r2SCAN run on double perovskite Sr2ScOsO6 finished: computed E_g^dir = 0.92 eV, computed band gap including spin-orbit coupling = 0.54 eV
r2SCAN run on barium scandium niobium sulfide (Ba2ScNbS6) in R-3m, #166 finished: computed E_g^dir = 0.19 eV
HSE06 run on chalcanthite (CuSO4·5H2O) finished: computed E_g^dir = 4.58 eV
HSE06 run on barium magnesium plutonium oxide (Ba2MgPuO6) in Fm-3m, #225 finished: computed E_g^dir = 2.72 eV
r2SCAN+U run on K3AgPu2O9 in P-3m1 finished: computed E_g^dir = 1.17 eV, computed band gap including spin-orbit coupling = 0.87 eV
HSE06 run on RbNaTl2Br8 in I-4 finished: computed E_g^dir = 2.57 eV, computed band gap including spin-orbit coupling = 2.46 eV, computed smallest same-k valence-to-conduction gap with SOC = 2.46 eV
HSE06 run on PbNiAtO6 in P312 finished: computed E_g^dir = 0.82 eV
HSE06 run on strontium palladium silicide (Sr3PdSi2) in P21/c, #14 finished: computed E_g^dir = 0.34 eV, computed band gap including spin-orbit coupling = 0.23 eV, computed smallest same-k valence-to-conduction gap with SOC = 0.34 eV
HSE06 run on C9H3DyO6 in P4322 (remark: 4f levels left out) finished: computed E_g^dir = 4.93 eV
HSE06 run on TaHTe2 in R3m, #160 finished: computed E_g^dir = 2.32 eV, computed band gap including spin-orbit coupling = 1.53 eV, computed smallest same-k valence-to-conduction gap with SOC = 2.06 eV
r2SCAN+rVV10 run on C15H10ClNO in P-1 finished: computed E_g^dir = 3.29 eV
HSE06 run on nickel technetium bromide (NiTcBr6) in P-31m, #162 finished: computed E_g^dir = 2.48 eV